| formula | symmetry | functional | remark | volume [Å³ per atom] |
|---|---|---|---|---|
| SnPb4HgSe6 | C2, #5 | PET-MAD-S 1.6 (machine-learned potential) | - | 28.4 |
| BeCd4Te5 | Imm2 | hybrid DFT (HSE06) | - | 32.4 |
| RuRhAl2 | P4/mmm, #123 | DFT (PBEsol) | doubtful: it relaxed to a cell whose proportions differ from the given one's by over 8% | 13.1 |
| Ir2Al8Ge | C2/m, #12 | DFT (r2SCAN) | - | 15.5 |